First-principles data

Q: What does r²SCAN-D4//ωB97X-D3(BJ) give for the gas-phase dissociative electron attachment e⁻ + TiCpCl → TiCl⁻ + Cp (remark: not checked against measurements)?
A: The thermodynamic threshold (T = 0 K) is 3.56 eV.

Task: estimate the optB88-vdW//rev-vdW-DF2 result for the reaction SiH2OC(CH3)(CHC(CH3)(O))* → acac* + SiH2* on Si-terminated CoSi2(111) (acac: acetylacetonate) (remark: the same calculation in rev-vdW-DF2 missed its lab check).
Answer: barrier height from the adsorbed reactant to the transition state 0.74 eV

Q: What does ωB97M-V/SMD//B3LYP-D4 give for the aqueous cleavage of the B-O bond of B(OH)F-OSi(OH)3 (a cluster model of borosilicate glass) by acid hydrolysis with H3O⁺ (3 further explicit waters, etchant at 1 mol/L, an alternative to the lowest path found, associative path) (remark: this method missed its lab check; probably too high, as the hydronium must stay beside the bond)?
A: The Gibbs free energy of activation ΔG‡ at 25 °C for the greatest climb from the reactants or any previously reached minimum is 61.1 kJ/mol.

Q: What does HSE06 give for Ta on Zr's site in monoclinic ZrO2 (P21/c) (in its lowest form at each charge) (remark: the supercell may bias an open shell's anisotropy; not checked against measurements)?
A: The hydrostatic strain-induced shift in formation energy for charge state q = 0 at ΔV/V = -1.5% is -39 meV, the hydrostatic strain-induced shift in formation energy for charge state q = 0 at ΔV/V = +1.5% is 44 meV, the change in defect formation energy at -2% biaxial strain in the (001) plane for charge state 0 is -119 meV, the change in defect formation energy at +2% biaxial strain in the (001) plane for charge state 0 is 88 meV, the formation energy relative to the unstrained crystal at -1% strain under [100] uniaxial stress, defect charge 0 is -12 meV and the formation energy relative to the unstrained crystal at +1% strain under [100] uniaxial stress, defect charge 0 is 11 meV.

Q: What does r²SCAN-D4//ωB97X-D3(BJ) give for the gas-phase ion-pair formation e⁻ + Y(iPr-fmd)2 → Y(iPr-fmd)⁺ + iPr-fmd⁻ + e⁻ (iPr-fmd: N,N'-diisopropylformamidinato) (remark: not checked against measurements)?
A: The thermodynamic threshold (T = 0 K) is 7.54 eV.

Q: What does r²SCAN+rVV10 give for TiCl4 adsorbed on chlorinated α-Al2O3(0001), with 5.1 terminal Cl and 5.1 bridging OH per nm² (not dissociated, surface concentration 0.73E14 cm-2)?
A: The q_ads (Bader, net) is 0.00 e and the shift in the local vacuum level above the surface upon adsorption is 0.00 eV.

Task: estimate the ωB97M-V//ωB97X-D3(BJ) result for the gas-phase dissociative electron attachment e⁻ + CH2SiMe3 → CH3Si(CH)(CH3)2 + H⁻ (parent molecule: trimethylsilylmethyl radical) (remark: not checked against measurements).
Answer: thermodynamic threshold (T = 0 K) 3.59 eV

Q: What does r2SCAN give for one N atom replacing one O atom in amorphous In-Ga oxide (In:Ga atomic ratio 3:1) (O site, originally CN = 3 with r(O–In) = 2.06, 2.07, 2.10 Å) (remark: a learned potential made the glass; not checked against measurements, and a related check on crystals missed; a single hole may be bound too weakly; one site in one model; in a larger cell the conduction band may take its electrons)?
A: The E_CBM - E(0/−) is -0.41 eV and the E(0/−) - E_VBM is 1.70 eV.

Task: estimate the PBE0-D3(BJ)/SMD//B3LYP-D4 result for the aqueous cleavage of the Si-O bond of Si(OSiH3)2(CH3)-OSiH3 (a cluster model of a low-k organosilicate) by acetic acid (extra explicit H2O: 3, etchant: 1 mol/L, pathway: direct, no adduct) (remark: this method missed its lab check).
Answer: relative Gibbs energy of the pre-reactive complex (25 °C, separated reactants as zero) 30.3 kJ/mol, Gibbs free energy of the transition state (Si–O formation, Si–O cleavage and 4 H transfers) relative to the separated reactants at 25 °C 94.6 kJ/mol and ΔG of the product complex vs. separated reactants (25 °C) 56.4 kJ/mol

Q: What does rev-vdW-DF2 give for H atom transfer from adsorbed CH3NCH2 to the Si-terminated Mo3Si(110) surface, leaving CH3NCH* (remark: not checked against measurements)?
A: The reaction energy relative to isolated adsorbed species, without coadsorbate interactions is 0.36 eV.

Task: estimate the r2SCAN result for an Al_i center in argutite (germanium dioxide) (remark: a lower state may be missing).
Answer: unpaired-electron count n_unp at a net charge of +3 0.0 and unpaired-electron count n_unp at a net charge of +2 1

Task: estimate the PBEsol result for Pca2_1 HfO2:(Y,Ce) with 12.5% Y and 6.25% Ce on the cation sublattice and 3.12% charge-compensating V_O on the O sublattice (fully relaxed Hf26Y4Ce2O62 supercell, one special quasi-random structure) (remark: the polar phase is strongly distorted).
Answer: unit-cell parameter a 5.219 Å, unit-cell edge b 5.105 Å and c-axis lattice constant 5.115 Å

Task: estimate the r²SCAN+rVV10 result for the reaction GeH4(g) → GeH3* + H* (dissociative adsorption) at two neighbouring rebonded atoms at a step's foot (bare Si and bare Si) on clean Si(001)-(2×1) surface with rebonded SB step edges (surface cell area 4.73 nm²) (remark: the steps were kept buckled, though a level form with spins is lower in some methods).
Answer: zero-point correction to E_TS, with the separated reactants as the zero of energy -0.02 eV

Task: estimate the a collision-limit estimate on r²SCAN-D4//PBE0-D3(BJ) result for the gas-phase reaction ClF3 → ClF2 + F (remark: not checked against measurements).
Answer: log10 of an upper bound on the high-pressure rate constant in s⁻¹ at 200 °C -3.8, log10 of an upper bound on the high-pressure rate constant in s⁻¹ at 300 °C -0.1 and log10 of an upper bound on the high-pressure rate constant in s⁻¹ at 400 °C 2.5

Task: estimate the BEEF-vdW on rev-vdW-DF2 geometries result for an ordered monolayer of the amine C18H39N (R-NH2 → RNH2*, R = octadecyl) on clean Cu(111) single-crystal surface (molecular coverage 3.64 nm⁻², 1 per periodic cell) (remark: not checked against measurements).
Answer: per-molecule reaction energy ΔE_r (from the uncoated surface and gaseous reactant, ΔE_r < 0 favorable) -1.23 eV and work function Φ of the uncoated substrate 4.99 eV

Q: What does PW6B95-D3(BJ)//ωB97X-D3(BJ) give for the gas-phase reaction Ru(dmbd)(CO)2 + cyclo[NHSiH2NHSiH2] → RuH(cyclo[NSiH2NHSiH2])(dmbd)(CO)2 (second reactant: a molecular model of a silazane ring of two Si; surface modeled: silicon nitride; dmbd: 2,3-dimethylbutadiene) (remark: not checked against measurements; the pair has a much lower bound form, so the molecule may stay on the site instead; a structure keeps a stray imaginary mode)?
A: The enthalpy change of the reaction at 298 K is 7.1 kJ/mol.